{"formula": "Ru(EtCp)2 adsorbed on bare Ta(110)", "case": "coverage 0.81 per nm², intact", "xc": "r²SCAN+rVV10", "remark": "partly dissociated, with a bond stretched by over 18%; at best metastable, as a reacted form is lower in r2SCAN+rVV10", "shortest bond from adsorbate Ru to surface Ta [Å]": 2.84, "shortest bond from adsorbate C to surface Ta [Å]": 2.23, "shortest bond from adsorbate H to surface Ta [Å]": 2.05, "largest change in Ru-C bond length on adsorption [Å]": 0.594, "largest change in C-C bond length on adsorption [Å]": 0.103, "largest change in C-H bond length on adsorption [Å]": 0.077}